First-principles data

Compound & Symmetry & Case & Method & Remark & Result \\
\hline
transition state for formation of VO(SiHCl₂)Cl₂ and HCl from VOCl₃ and SiH₂Cl₂ by homogeneous vapor-phase silylation & - & via the spin-singlet route & ωB97X-D3(BJ) & - & magnitude of ν_imag 427 1/cm; internuclear distance R(V–H) of the additional bond between the two reactant fragments 1.94 Å; Mayer bond order for the additional inter-reactant V-H bond 0.18; internuclear distance R(Cl–Si) of the additional bond between the two reactant fragments 2.77 Å; Mayer bond order for the additional inter-reactant Cl-Si bond 0.19; sum of Hirshfeld charges on the atoms of the first reactant -0.07 e \\
an intermediate of the gas-phase ligand exchange TaH2Cl3 + BH3 → TaH3Cl2 + BH2Cl & - & singlet, with both the old and the new bonds & ωB97X-D3(BJ) & - & S − S(separated reactants) at 298 K and 1 bar -159.1 J/(mol K); internuclear distance R(Ta–B) of the additional bond between the two reactant fragments 2.33 Å; Mayer bond order for the additional inter-reactant Ta-B bond 0.39; internuclear distance R(Ta–H) of the additional bond between the two reactant fragments 2.02 Å; Mayer bond order for the additional inter-reactant Ta-H bond 0.31; sum of Hirshfeld charges on the atoms of the first reactant 0.06 e \\
amorphous mixed oxide of indium, gallium and zinc in the atomic proportions 10:1:1 & - & O atom (bonded to 3 In and 1 Zn; 2.99 Å from the defect) at an O vacancy with one H 2.7 Å away (charge -1; as H on metal; the missing O was bonded to 3 In; the metals nearest to the vacant site are Ga at 1.6 Å, In at 2.1 Å, In at 2.1 Å, In at 2.2 Å and In at 3.9 Å) & r2SCAN & such values missed their lab check; a learned potential made the glass; it may ionize in a larger cell; metals trap two of the electrons, and in HSE06 such forms are almost never as stable as charge +1 & ¹⁷O QCC (C_Q) -1.92 MHz; EFG asymmetry parameter η 0.75 \\
clean diamond(100)-(2×1) surface with symmetric dimers & - & surface C atom (bonded to 3 C, and to Si of the adsorbate; 0.2 Å above the adsorbate-free surface's top heavy atom) beside reacted SiCl4 (split into Cl3Si (on C) and Cl (on C)), adsorbed at an areal density of 0.99/nm² & r²SCAN+rVV10 & other products may be lower & shortest C–C bond length 1.56 Å; length of the longest carbon–carbon bond 1.66 Å; carbon–silicon bond distance to the adsorbate 1.95 Å \\
gas-phase ion-pair formation e⁻ + As(NH2)(OtBu)2 → As(OtBu)2⁺ + NH2⁻ + e⁻ & - & - & r²SCAN-D4//ωB97X-D3(BJ) & not checked against measurements & thermodynamic energy threshold E_thr at 0 K 8.71 eV \\
4H-silicon carbide & - & complex formed by a silicon-site vacancy and an interstitial fluorine atom, Si_h site, net magnetic moment 0 μB when the charge is +1 and 1 μB when it is 0 & HSE06 & the same atoms are lower as another defect; the spin is unsure & ΔQ (+1/0) 1.16 amu^½ Å; maximum displacement of any atom between the q = +1 and q = 0 geometries 0.20 Å \\
Si(111), with one CH3 on each top Si atom & - & one impact of a neutral 25 eV Ar atom, incident along the normal, on a line that passes 1.03 Å from H 2.3 Å above the top and 1.30 Å from H 2.3 Å above the top, slab at 0 K & r²SCAN molecular dynamics & one trajectory, not a mean & total kinetic energy of the atoms remaining at the end of the 441 fs trajectory 5.21 eV; rise in the system's potential energy when the run ends at 441 fs 12.43 eV; energy dissipated by the damping representing the surrounding solid by the end of the 441 fs run 7.84 eV \\
perovskite BaZrO₃ with 1 Zn_Zr and 2 Nb_Zr substitutions in 8 formula units & - & space group P4/m, lowest-energy configuration sampled, fully relaxed at zero pressure & r²SCAN+rVV10 & not checked against measurements; its symmetry isn't settled & normalised weight w_O at the valence band edge 0.76; normalised weight w_Zn at the valence band edge 0.21; normalized projection of the CBM onto Nb atoms 0.52; normalized projection of the CBM onto Zr atoms 0.36; normalized projection of the CBM onto O atoms 0.09 \\
bixbyite In2O3 & Ia-3 & Al on In's site next to Mo on In's site, charge +2, spin 1/2, on the In site with 6 O at a mean 2.18 Å and the In site with 6 O at a mean 2.19 Å, about C1 symmetry, nucleus: In with 6 O at 2.11 to 2.28 Å, 3.38 Å from the atom with the most spin & r²SCAN on HSE06 geometries & - & quadrupolar coupling constant C_Q of ¹¹⁵In 133 MHz; spin density integrated over the atom's Voronoi cell 0.013 electrons \\
gaseous WF5(OSiMe3) & - & name: pentafluoro(trimethylsiloxo)tungsten & G0W0@ωB97X-D3(BJ)//ωB97X-D3(BJ) & not checked against measurements & ionisation energy of occupied level 7, counted from the highest, degenerate levels grouped 14.8 eV; ionisation energy of occupied level 8, counted from the highest, degenerate levels grouped 15.2 eV; ionisation energy of occupied level 9, counted from the highest, degenerate levels grouped 15.2 eV; ionisation energy of occupied level 10, counted from the highest, degenerate levels grouped 15.2 eV; ionisation energy of occupied level 11, counted from the highest, degenerate levels grouped 15.3 eV; ionisation energy of occupied level 12, counted from the highest, degenerate levels grouped 15.6 eV \\
the aqueous cleavage of the Si-N bond of SiF3-N(CH3)SiH3 (a cluster model of SiCN) by HF & - & 3 further explicit waters, etchant at 1 mol/L, associative path & r²SCAN-D4/SMD//B3LYP-D4 & this method missed its lab check & Gibbs free energy of TS4 (Si–N cleavage and H transfer) relative to the separated reactants at 25 °C -13.3 kJ mol⁻¹; relative Gibbs energy of the post-reaction complex (25 °C, separated reactants as zero) -79.4 kJ mol⁻¹ \\
H/Si₀.₅Ge₀.₅(100)-(2×1) at a coverage of one H on each dimer atom & - & etch step (*Ge)2(*SiH)Ge• + ClF3(g) → (*Ge)2(*SiH)GeF + ClF2(g) (the dangling bond taking F from ClF3), 1.22 nm² surface cell & rev-vdW-DF2//r²SCAN+rVV10 & not checked against measurements; a structure isn't fully relaxed; one random arrangement of the alloy; other bonds change too & ΔE_rxn with reactants and products at infinite separation -2.65 eV; E_des of the gaseous product 2.15 eV \\
a-In-Zn-O (cation ratio In:Zn = 2:1) & - & In atom (bonded to 5 O at 2.01 to 2.30 Å), no defects, quench #4 & r²SCAN with semicore states & such values missed their lab check, which had only other elements; a learned potential made the glass & QCC C_Q for In-115 -320 MHz \\
O vacancy near the interfaces of Al₂O₃ over SiO₂ on Si(001) & - & amorphous SiO₂ at its second interface with Al₂O₃ (interface 3), 2.2 Å into the SiO₂, site with 1 bonds to Al and 1 to Si & HSE06 & one site in one model; one charge is only metastable; this method missed its lab check & ε(+2/0) − E_VBM, Si -0.64 eV; (+2/0) charge transition level below the CBM of Si 1.77 eV; thermodynamic charge-state transition energy (+2/0) measured from the valence band top of amorphous Al₂O₃ 2.52 eV; (+2/0) charge transition level below the CBM of amorphous Al₂O₃ 2.91 eV; thermodynamic charge-state transition energy (+2/0) measured from the valence band top of amorphous SiO₂ 3.01 eV; (+2/0) charge transition level below the CBM of amorphous SiO₂ 4.47 eV \\
clean (100) facet of MgO & - & ordered monolayer of the phosphonic acid C10H6F17O3P (R-PO(OH)2 → RPO3H* + H*, R = 1H,1H,2H,2H-perfluorodecyl, H* on a surface anion), 2.84 × 10¹⁴ molecules/cm², 1 per cell & optB88-vdW on rev-vdW-DF2 geometries & this kind of calculation missed its lab check; such changes were mostly too negative & change in work function after coating, taken as the vacuum-level step with band bending neglected 1.12 eV \\
alpha-gallium(III) nitride & - & complex formed by iron substituting for gallium and phosphorus substituting for nitrogen, charge 0, spin 5/2, about C3v symmetry, nucleus: P with 3 Ga at 2.22 Å and 1 Fe at 2.25 Å, part of the defect, 2.25 Å from the atom with the most spin & r²SCAN on HSE06 geometries & - & spin density integrated over the atom's Voronoi cell 0.201 electrons \\
alpha-Al2O3 & R-3c & Y on Al's site next to Y on Al's site, in its lowest form at each charge & DD-r²SCAN & not checked against measurements & (1+/0) donor level above the valence band 1.58 eV; pressure coefficient of the energy separation from the VBM up to the (+1/0) level -1 meV/GPa; linear pressure coefficient of E_CBM − ε(+1/0) 51 meV/GPa \\
H_Ti in TiSi(210) (Si/Ti-terminated, site depth 0.8 Å) & - & axes b < c < a, H sits at the side of the vacancy, whose formation is included & rev-vdW-DF2 & - & height h of H above the top atoms of the bare surface 0.56 Å; displacement Δr of H from its nominal lattice site 2.21 Å; distance from the hydrogen atom to its nearest silicon neighbor 1.61 Å; distance from the hydrogen atom to its nearest titanium neighbor 1.97 Å; Bader effective charge of H -0.61 e; largest shift in a host atom's position 0.17 Å \\
oxidation of the Si-Ge bond in the SiGe cluster model SiF₃-Ge(GeH₃)₃ by aqueous peracetic acid & - & 3 more waters included explicitly, 1 mol dm⁻³ etchant, oxidation proceeds stepwise & PBE0-D3(BJ)/SMD//B3LYP-D4 & this method missed its lab check & relative Gibbs energy of the post-reaction complex (25 °C, separated reactants as zero) -419.8 kJ mol⁻¹ \\
*SiF₂I → *SiF₂ + *I on Mo₅Si₃(110) (Si-terminated) & - & - & harmonic transition-state theory on r²SCAN+rVV10//rev-vdW-DF2 & the same calculation in rev-vdW-DF2 missed its lab check on barriers & log10(k_f/s⁻¹) at 200 °C 10.0; log10(k_f/s⁻¹) at 300 °C 10.4; log10(k_f/s⁻¹) at 400 °C 10.7; log10 of the reverse rate constant in s⁻¹ at 300 °C, per site at unit coverages 0.9 \\
splitting of SiH(CH₃)₃* into SiH(CH₃)₂* and CH₃* on the (0001) face of ruthenium with preadsorbed fluorine at 11.8 × 10¹⁴ cm⁻² & - & surface cell area 1.02 nm² & harmonic transition-state theory on RPBE//rev-vdW-DF2 & only an estimate, as no saddle converged; may be too fast, as any rise to the separated fragments isn't counted & base-10 logarithm of the reaction probability per incident gas molecule at 300 °C, if not blocked by the layer -33.3 \\
Hf(NH₃)F* → HfF* + NH₃* on Hf/N-terminated HfN(100) & - & - & rev-vdW-DF2 & this method missed its lab check & forward activation barrier from the adsorbed reactant 0.86 eV \\
iridium monosilicide & Pnma & free-standing 1.33 nm diameter [010] nanowire, longitudinal transport at 300 K, one 32-atom Ir₁₆Si₁₆ unit per period & r2SCAN & not checked against measurements & ballistic quantum conductance at ΔE_F = -0.2 eV 11.3 G₀; ballistic quantum conductance at ΔE_F = -0.1 eV 11.4 G₀; ballistic quantum conductance at ΔE_F = +0.1 eV 12.0 G₀; ballistic quantum conductance at ΔE_F = +0.2 eV 11.2 G₀ \\
disilicon dinitride oxide & Cmc2₁ & complex formed by aluminum substituting for silicon and aluminum substituting for silicon, charge -1, spin 1/2, about C1 symmetry, nucleus: O with 1 Si at 1.59 Å and 1 Al at 1.70 Å, 2.81 Å from the atom with the most spin & HSE06 & - & smallest-magnitude principal value of the ¹⁷O hyperfine tensor -7.68 MHz; ¹⁷O principal hyperfine coupling constant (middle by magnitude) -7.83 MHz; largest-magnitude principal value of the ¹⁷O hyperfine tensor -15.6 MHz; A_iso^core(¹⁷O) 1.83 MHz \\
amorphous mixed oxide of indium, gallium and zinc in the atomic proportions 4:2:3 & - & O atom (neighbours In at 2.11 Å (which has 5 O), In at 2.11 Å (5 O), In at 2.12 Å (5 O); 2.59 Å from the defect) at an O vacancy (charge +2; the missing O was bonded to 4 In; nearest metals In at 2.3 Å, In at 2.5 Å, In at 2.6 Å, Zn at 3.2 Å and In at 3.4 Å), spectrum broadened by 1 eV, photon energies calibrated using the experimental ZnO peak & r²SCAN with half a core hole & not checked against measurements; a learned potential made the glass & O K-edge absorption cross section at the 1st of 3 peaks 1.05 Mb; X-ray absorption cross-section σ at the 2nd of 3 O K-edge peaks 0.87 Mb; O K-edge XANES intensity at the top of peak 3 of 3 (as a cross section) 0.91 Mb \\
the reaction MoHCp2* → MoCp2* + H* on Si-terminated Mo3Si(110) & - & - & harmonic transition-state theory on rev-vdW-DF2 & this method missed its lab check on barriers; an adsorbate's ring lies on the surface, and has nearly left its metal & log10 of the reverse rate constant in s⁻¹ at 300 °C, per site at unit coverages 10.0 \\
excess P atom in non-crystalline W₆₄B₂₀N₁₆ & - & relaxed from the largest voids, site-averaged & RPBE on r²SCAN geometries & the same calculation in r2SCAN missed its lab check; a learned potential made the glass; other atoms move most in some hops; single hops understate the barrier to diffusion & energy barrier of the most facile single hop 1.60 eV; saddle-point solution energy of the lowest-barrier hop vs. bulk P 1.61 eV \\
ligand substitution in water (C₄H₅NO₄²⁻ + [Ce(H₂O)₈]³⁺ ⇌ [Ce(C₄H₅NO₄)(H₂O)₆]⁺ + 2 H₂O) & - & ligand, in any protonation state: iminodiacetate & ωB97M-V/SMD//B3LYP-D4 with 12 explicit outer waters & this method missed its lab check; the method's mean absolute error on like measurements is 2.5 log units; a structure keeps a stray imaginary mode & binding constant expressed as log10 K at 25 °C 8.9; standard free energy of reaction (ΔG°_r, 25 °C) -50.6 kJ mol⁻¹ \\
amorphous mixed oxide of indium, gallium and zinc in the atomic proportions 1:1:2 & - & Ga atom (bonded to 4 O at 1.82 to 1.88 Å), no defects, quench #8 & r²SCAN with semicore states & such values missed their lab check; a learned potential made the glass & C_Q(⁷¹Ga) -18.8 MHz \\
bare (110)-oriented tantalum surface & - & surface Ta atom (bonded to H and 10 Ta, and to Ru of the adsorbate; 0.1 Å above the adsorbate-free surface's top heavy atom) beside reacted Ru(EtCp)2 (split into C14H17Ru (on Ta) and H (on Ta)), adsorbed at an areal density of 0.81/nm² & RPBE ΔSCF on r²SCAN+rVV10 geometries & its lab check passed, but had no case like this; other products may be lower & Ta 4f7/2 core-level binding energy relative to E_F (calibrated against one experimental peak) 22.11 eV; Ta 4f7/2 chemical shift referenced to the substrate's own Ta 4f7/2 line 0.54 eV \\
potassium ad-atom on a free-standing GaSe sheet one layer thick & - & - & rev-vdW-DF2 & depends on the cell's size; its spin or shape changed in this method; such values missed their lab check & (0/1−) acceptor level above the valence band 2.42 eV; (0/1−) acceptor level below the conduction band -0.55 eV; ε(0/-1) − E_vac -3.60 eV \\
amorphous Ga-Zn oxide (Ga:Zn = 1:5) & - & O atom (of a hydroxyl; neighbours Zn at 2.01 Å (which has 4 O), Zn at 2.09 Å (4 O), Zn at 2.18 Å (4 O); H at 0.969 Å; 0.97 Å from the defect) at interstitial H (charge +1; as a hydroxyl; nearest metals Zn at 2.6 Å, Zn at 2.7 Å, Zn at 2.8 Å, Zn at 3.0 Å and Zn at 3.0 Å), 1 eV broadening, energy scale calibrated to ZnO's measured peak & LAK with a full core hole on r²SCAN geometries & such values missed their lab check; a learned potential made the glass; includes a lasting rearrangement of the glass & O K-edge absorption onset at a cross section of 0.25 Mb 533.30 eV; center of mass of the O K-edge XAS spectrum between 528 and 548 eV 539.12 eV; location of the 1st of 2 maxima in the O K-edge absorption cross-section 536.1 eV; E_peak (O K-edge XAS, 2nd of 2 peaks) 544.8 eV \\